DFT results

Q: What does r2SCAN+rVV10 shifted to the HSE06 gap give for orthorhombic Ag₂GeTe₂Se (space group #36)?
A: The refractive index at long wavelengths is 3.43, the electronic permittivity is 11.8, the refractive index at 589 nm is 3.21, the birefringence at long wavelengths is 0.242, the birefringence at 589 nm is 0.674 and the onset of direct absorption at 1 per μm is 0.79 eV.

Q: What does r2SCAN+rVV10 shifted to the HSE06 gap give for rhombohedral thallium neodymium bismuth sulfide Tl₄Nd₃BiS₈ (space group #166)?
A: The refractive index at long wavelengths is 2.79, the electronic permittivity is 7.76, the refractive index at 589 nm is 3.10, the birefringence at long wavelengths is 0.020, the birefringence at 589 nm is 0.021 and the onset of direct absorption at 1 per μm is 2.54 eV.

Q: What does r2SCAN shifted to the HSE06 gap give for CsLu2CuS4 (space group Cmcm)?
A: The refractive index at long wavelengths is 2.39, the electronic permittivity is 5.71, the refractive index at 589 nm is 2.54, the birefringence at long wavelengths is 0.108, the birefringence at 589 nm is 0.141 and the onset of direct absorption at 1 per μm is 2.47 eV.

Q: What does r2SCAN shifted to the HSE06 gap give for monoclinic calcium bismuth oxide CaBiO₃ (space group #14)?
A: The refractive index at long wavelengths is 2.40, the electronic permittivity is 5.74, the refractive index at 589 nm is 3.03, the birefringence at long wavelengths is 0.105, the birefringence at 589 nm is 0.264 and the onset of direct absorption at 1 per μm is 2.26 eV.

Q: What does r2SCAN shifted to the HSE06 gap give for monoclinic calcium silver tin fluoride CaAg₂SnF₈ (space group #10)?
A: The refractive index at long wavelengths is 1.56, the electronic permittivity is 2.44, the refractive index at 589 nm is 1.58, the birefringence at long wavelengths is 0.020, the birefringence at 589 nm is 0.020 and the Abbe number is 47.

Q: What does r2SCAN shifted to the HSE06 gap give for orthorhombic BaB₂S₃O₁₃ (space group #62)?
A: The refractive index at long wavelengths is 1.60, the electronic permittivity is 2.55, the refractive index at 589 nm is 1.61, the birefringence at long wavelengths is 0.006, the birefringence at 589 nm is 0.006 and the Abbe number is 88.

Q: What does r2SCAN shifted to the HSE06 gap give for tetragonal NaPuWO₄(SeO₄) (space group #82)?
A: The refractive index at long wavelengths is 1.89, the electronic permittivity is 3.57, the refractive index at 589 nm is 1.92, the birefringence at long wavelengths is 0.008, the birefringence at 589 nm is 0.014 and the Abbe number is 31.

Q: What does r2SCAN shifted to the HSE06 gap give for monoclinic K₂Ru(NO)(NO₂)₂Cl₃ (space group #11)?
A: The refractive index at long wavelengths is 1.89, the electronic permittivity is 3.56, the refractive index at 589 nm is 1.97, the birefringence at long wavelengths is 0.370, the birefringence at 589 nm is 0.439 and the Abbe number is 14.

Q: What does r2SCAN+rVV10 shifted to the HSE06 gap give for orthorhombic barium indium chromium telluride Ba₂InCrTe₅ (space group #36)?
A: The refractive index at long wavelengths is 3.05, the electronic permittivity is 9.33, the refractive index at 589 nm is 3.05, the birefringence at long wavelengths is 0.278, the birefringence at 589 nm is 0.156 and the onset of direct absorption at 1 per μm is 1.07 eV.

Q: What does r2SCAN+rVV10 shifted to the HSE06 gap give for triclinic C₈H₁₁ClN₄S (space group #2)?
A: The refractive index at long wavelengths is 1.83, the electronic permittivity is 3.35, the refractive index at 589 nm is 1.90, the birefringence at long wavelengths is 0.476, the birefringence at 589 nm is 0.571 and the Abbe number is 16.

Task: estimate the r2SCAN+rVV10 shifted to the HSE06 gap result for monoclinic rubidium magnesium protactinium selenide Rb₃Mg₂PaSe₆ (space group #12).
Answer: refractive index at long wavelengths 2.24, electronic permittivity 5.02, refractive index at 589 nm 2.38, birefringence at long wavelengths 0.097, birefringence at 589 nm 0.145 and Abbe number 11

Task: estimate the r2SCAN shifted to the HSE06 gap result for monoclinic zinc aluminum oxide ZnAl₄O₇ (space group #15).
Answer: refractive index at long wavelengths 1.64, electronic permittivity 2.68, refractive index at 589 nm 1.65, birefringence at long wavelengths 0.024, birefringence at 589 nm 0.025 and Abbe number 65

Task: estimate the r2SCAN+U+rVV10 shifted to the HSE06 gap result for Mg2CoBr6 (space group P-31m).
Answer: refractive index at long wavelengths 1.88, electronic permittivity 3.54, refractive index at 589 nm 1.92, birefringence at long wavelengths 0.034, birefringence at 589 nm 0.037 and Abbe number 32

Q: What does r2SCAN+rVV10 shifted to the HSE06 gap give for monoclinic C₁₃H₁₁N₃O₇ (space group #4)?
A: The refractive index at long wavelengths is 1.80, the electronic permittivity is 3.24, the refractive index at 589 nm is 1.86, the birefringence at long wavelengths is 0.310, the birefringence at 589 nm is 0.349 and the onset of direct absorption at 1 per μm is 2.98 eV.

Task: estimate the r2SCAN+U shifted to the HSE06 gap result for triclinic bismuth manganese iron oxide Bi₄MnFe₃O₁₂ (space group #1).
Answer: refractive index at long wavelengths 2.42, electronic permittivity 5.87, refractive index at 589 nm 2.54, birefringence at long wavelengths 0.097, birefringence at 589 nm 0.117 and onset of direct absorption at 1 per μm 2.82 eV

Task: estimate the r2SCAN shifted to the HSE06 gap result for monoclinic CaPu(PO₄)₂ (space group #12).
Answer: refractive index at long wavelengths 1.77, electronic permittivity 3.13, refractive index at 589 nm 1.81, birefringence at long wavelengths 0.058, birefringence at 589 nm 0.058 and Abbe number 25